Calculated properties

Compound & Symmetry & System & Theory & Remark & Result \\
\hline
orthorhombic Nb2C & #62 & dilute limit of W doping & DFT (r2SCAN) & - & heat of solution of W 0.26 eV; heat of solution of W at saturation 0.26 eV; change of volume by one atom of W -3.0 Å³ \\
orthorhombic FeCoB & #69 & - & DFT (r2SCAN) & - & bulk modulus 264 GPa \\
Y5Co2Au & I4/mcm & - & DFT (r2SCAN) & - & shear modulus 11 GPa; Young's modulus 31 GPa \\
tetragonal Zn2GeS4 & #121 & - & DFT (r2SCAN) & - & density 3.70 g/cm³; energy above competing phases 7 meV/atom; cohesive energy 3.39 eV/atom \\
(0001)-oriented rhombohedral Hf2Al4C5 surface & #166 & - & RPBE & - & adsorption energy of C by RPBE 3.82 eV \\
Sr3Ga2O6 & R-3 & - & PBE0 & - & magnetic moment 0.00 μB/atom \\
SrCa5O6 & P-3m1 & - & DFT (r2SCAN) & - & volume 14.3 Å³/atom \\
(112)-oriented triclinic TiGe4O10 surface & #2 & - & DFT (r2SCAN) & - & ionization potential 8.01 eV \\
antiperovskite Co3SnC & #221 & - & DFT (r2SCAN) & - & density 9.13 g/cm³; energy above competing phases 148 meV/atom; cohesive energy 4.86 eV/atom; states at Fermi level 0.33 per eV per atom \\
(110)-oriented orthorhombic Bi3SnS6 surface & #36 & - & r2SCAN+rVV10 & - & surface energy 0.44 J/m2 \\
NiZr2Te4 & Cm & - & r2SCAN+rVV10 & - & energy of the cheapest swap of two unlike atoms 2.83 eV \\
(010)-oriented orthorhombic Hf3SnC surface & #63 & - & DFT (r2SCAN) & - & surface energy 1.79 J/m2 \\
tetragonal Ca4As2S & #122 & - & hybrid DFT (HSE06) & - & computed band gap 2.35 eV \\
cubic W7Mo24Zn & #225 & - & DFT (r2SCAN) & - & shear modulus 127 GPa; Young's modulus 331 GPa \\
monoclinic InAsTe3 & #11 & - & r2SCANh & - & computed least direct gap 0.56 eV; density 6.12 g/cm³; energy above competing phases 52 meV/atom \\
Mn3FeP4 & Pm & - & DFT (r2SCAN) & - & volume 12.1 Å³/atom \\
tetragonal PaCu2Ga2 & #129 & - & r2SCAN-L & - & density 9.80 g/cm³; states at Fermi level 0.65 per eV per atom \\
monoclinic NaV2O4 & #15 & - & r2SCAN+U & the magnetic order is undecided & magnetic moment 0.43 μB/atom \\
trigonal Al3SiCN3 & #156 & neutral N vacancy defect & DFT (r2SCAN) & - & change of the net moment by a vacancy 1 μB \\
(212)-oriented orthorhombic V12Ga3Ge surface & #47 & - & DFT (r2SCAN) & - & work function 4.05 eV \\
tetragonal Pr4HgSe3 & #139 & - & r2SCAN+rVV10 & - & shear modulus 38 GPa; Young's modulus 98 GPa \\
monoclinic CuCdAlTe3 & #8 & - & the study of doping limits (r2SCAN+rVV10, against HSE06's band edges) & - & n-type doping limit below the conduction-band bottom 0.81 eV; p-type doping limit above the valence-band top -0.09 eV; higher doping limit 0.81 eV \\
orthorhombic Ni2NbBO6 & #62 & - & hybrid DFT (HSE06) & - & largest atomic moment 1.71 μB; magnetisation 0.00 T; lead of parallel spins over the best other order -1 meV per magnetic atom \\
trigonal Tl2S & #157 & - & r2SCAN+rVV10 & - & bulk modulus 22 GPa \\